Computed values

Calculations on N substituting for O (next to 1 Pd) in Sr2PdO4 (Pbam) (1 in 16) with TASK yield a total spin moment m$_{s}$ of the cell of 0.997 μB and a maximum site-projected spin moment of 0.663 μB.
With GGA-PBEsol, we obtain for Nb substituting for V (9-fold site) in SrV3O7 (Pmmn) (1 in 12) a total spin moment m$_{s}$ of the cell of 12 μB and a maximum site-projected spin moment of 0.766 μB.
Calculations on Ni substituting for Te in TeO2 (P212121) (25% Ni) with PBEsol+U yield a total spin moment m$_{s}$ of the cell of 2 μB and a maximum site-projected spin moment of 1.794 μB.
With PBEsol+D3, we obtain for In$_{\mathrm{Pb}}$ in CaF$_{6}$Pb (Fm$\bar{3}$m) (1 in 4) a total spin moment m$_{s}$ of the cell of 1 μB and a maximum site-projected spin moment of 0.107 μB.
With r²SCAN+D3(BJ)-ATM, we obtain for Va$_{\mathrm{Te}}^{0}$ in Hf$_{4}$S$_{2}$Se$_{5}$Te (Pm) (48-atom cell) (remark: doubtful: the moment doesn't fit the electron count, so bands are partly filled on this k-mesh) a total spin moment m$_{s}$ of the cell of 0.746 μB and a maximum site-projected spin moment of 0.078 μB.
Calculations on Nb substituting for Si in Si2CN4 (Pc) (1 in 8) with r²SCAN-L yield a total spin moment m$_{s}$ of the cell of 1 μB and a maximum site-projected spin moment of 0.721 μB.
With r²SCAN+D3(BJ), we obtain for Hf$_{\mathrm{V}}$ in dreyerite (BiO$_{4}$V) (25% Hf) (remark: doubtful) a total spin moment m$_{s}$ of the cell of 0.259 μB and a maximum site-projected spin moment of 0.034 μB.
Calculations on Co$_{\mathrm{Zn}}$ in TeZn (F$\bar{4}$3m) (1 in 27) with r2SCAN meta-GGA yield a total spin moment m$_{s}$ of the cell of 3 μB and a maximum site-projected spin moment of 2.349 μB.
With GGA-PBEsol, we obtain for Mn$_{\mathrm{Ag}}$ in AgAlSe$_{4}$Si (I$\bar{4}$) (1 in 5) a total spin moment m$_{s}$ of the cell of 4 μB and a maximum site-projected spin moment of 3.647 μB.
With GGA-PBEsol, we obtain for Sb$_{\mathrm{Sn}}$ (8-fold site) in Sn$_{3}$Sr$_{5}$ (Fmmm) (1 in 12) (remark: doubtful) a total spin moment m$_{s}$ of the cell of 0.245 μB and a maximum site-projected spin moment of 0.006 μB.
Calculations on Sb$_{\mathrm{Te}}$ (next to 3 Cd and 1 Mg) in Cd$_{3}$Mg$_{3}$S$_{4}$Te$_{2}$ (P3m1) (1 in 8) with r2SCAN meta-GGA (remark: doubtful: the moment doesn't fit the electron count, so bands are partly filled on this k-mesh) yield a total spin moment m$_{s}$ of the cell of 0.556 μB and a maximum site-projected spin moment of 0.169 μB.
With DFT-LDA, we obtain for Zr$_{\mathrm{Mo}}$ (next to 3 Se and 3 Te) in ordered MoSe$_{1.5}$Te$_{0.5}$ (P3m1) (1 in 8) (remark: doubtful: the moment doesn't fit the electron count, so bands are partly filled on this k-mesh) a total spin moment m$_{s}$ of the cell of 1.504 μB and a maximum site-projected spin moment of 0.306 μB.
With GGA-PBEsol, we obtain for Va$_{\mathrm{H}}^{0}$ in CsFH$_{2}$Na$_{2}$ (Immm) (30-atom cell) a total spin moment m$_{s}$ of the cell of 1 μB and a maximum site-projected spin moment of 0.018 μB.
With r2SCAN meta-GGA, we obtain for a neutral Se-on-Bi antisite in MnBi2Se4 (I41/amd) (28-atom cell) (remark: doubtful) a total spin moment m$_{s}$ of the cell of 0.999 μB.
With mBEEF, we obtain for Va$_{\mathrm{Rb}}^{0}$ in NaORb (P4/nmm) (24-atom cell) a total spin moment m$_{s}$ of the cell of 1 μB and a maximum site-projected spin moment of 0.164 μB.
Calculations on a neutral Zn-on-Si antisite in Zn2SnSiN4 (I-4) (40-atom cell) with optB86b-vdW (remark: doubtful: the moment doesn't fit the electron count, so bands are partly filled on this k-mesh) yield a total spin moment m$_{s}$ of the cell of 1.187 μB and a maximum site-projected spin moment of 0.114 μB.